interstitial C near the interface of nitrided SiO2 on 4H-SiC(11-20), 0.9 Å into the amorphous SiO2 from interface 2, bonded to 1 N at charge +2, bonded to 1 H + 1 O + 2 Si at charge -2 / HISS (remark: one site in one model; includes a wider rearrangement of the stack; the defect moves or rebonds away from this site; the same calculation in HSE06 missed its lab check) / effective correlation energy U (charge -1) 1.00 eV
regular O atom (as a self-trapping site) near the interface of amorphous HfO2 on amorphous In3GaZn2O8, 1.3 Å into the amorphous In3GaZn2O8 from interface 1, at a site bonded to 1 Hf + 2 In / TASK (remark: one site in one model; the same calculation in HSE06 missed its lab check) / effective correlation energy U (charge +1) 0.01 eV
S on O's site near the interface of amorphous HfO2 on monolayer WS2, 1.3 Å into the amorphous HfO2 from interface 1, at a site bonded to 3 Hf / HSE06+D3(BJ) (remark: one site in one model; includes a wider rearrangement of the stack; this method missed its lab check) / effective correlation energy U (charge +1) -0.87 eV
V_N defect in the interface region of Si2N2O on Si(001), 1.4 Å into the amorphous Si2N2O from interface 1, at a site bonded to 3 Si / HSE06 (remark: one site in one model; includes a wider rearrangement of the stack; this method missed its lab check) / effective correlation energy U (charge 0) -0.94 eV
O-vacancy defect near the interface of an amorphous La2O3 film on amorphous HfO2, 0.4 Å into the amorphous HfO2 from interface 2, at a site bonded to 3 Hf + 1 La / TASK (remark: one site in one model; not converged with the cell's size; the same calculation in HSE06 missed its lab check) / effective correlation energy U (charge 0) 0.77 eV / effective correlation energy U (charge -1) 0.21 eV
V_O defect in the interface region of Si4O5N2 on Si(001), 4.8 Å into the amorphous Si4O5N2 from interface 2, at a site bonded to 2 Si / TASK (remark: one site in one model; the carrier is trapped on other atoms nearby; its rebonding leaves an atom further out short of a bond; not converged with the cell's size; the same calculation in HSE06 missed its lab check) / effective correlation energy U (charge +1) -0.92 eV
a Ge dangling bond (backed by three Ge) near the interface of GeO2 on Ge(110), 0.7 Å into the Ge from interface 2 / TASK (remark: one site in one model; the same calculation in HSE06 failed its lab check on Si and SiC) / effective correlation energy U (charge 0) 0.53 eV
missing arsenic atom near the interface of In0.5Al0.5As coherently grown on In0.5Ga0.5As(001), 2.2 Å into the In0.5Al0.5As from interface 1, at a site bonded to 2 Al + 2 In / HSE06 (remark: one site in one model; this method missed its lab check) / effective correlation energy U (charge +2) -0.56 eV / effective correlation energy U (charge +1) 1.43 eV / effective correlation energy U (charge 0) -0.17 eV
Ga_Si near the SiO2/Al0.25Ga0.75N polar-face interfaces, 5.8 Å into the amorphous SiO2 from interface 2, the N face, (000-1), of Al0.25Ga0.75N against SiO2, at a site bonded to 4 O / r²SCAN (remark: one site in one model; includes a wider rearrangement of the stack; involves a charge at which the stack's own anions bond to each other; not converged with the cell's size; the same calculation in HSE06 missed its lab check) / effective correlation energy U (charge +1) -0.14 eV
extra O atom at an interstitial site near the amorphous Al2O3/amorphous InGaZnO4 interface, 0.9 Å into the amorphous Al2O3 from interface 2, bonded to 2 O at charge +2, bonded to 3 Al at charge -2 / HISS (remark: one site in one model; not converged with the cell's size; its depth differs with its charge; the same calculation in HSE06 missed its lab check) / effective correlation energy U (charge +1) 1.21 eV / effective correlation energy U (charge 0) 1.54 eV
nitrogen substituting for oxygen near the interface of amorphous HfO2 on amorphous InGa3Zn2O8, 1.5 Å into the amorphous InGa3Zn2O8 from interface 1, at a site bonded to 2 Ga + 1 Hf / HSE06 (remark: one site in one model; includes a wider rearrangement of the stack; not converged with the cell's size; an unsure charge correction; this method missed its lab check) / effective correlation energy U (charge +1) 0.97 eV
V_O defect in the interface region of SiO2 on Si(111), 0.6 Å into the amorphous SiO2 from interface 1, at a site bonded to 2 Si / HISS (remark: one site in one model; the same calculation in HSE06 missed its lab check) / effective correlation energy U (charge +1) -0.40 eV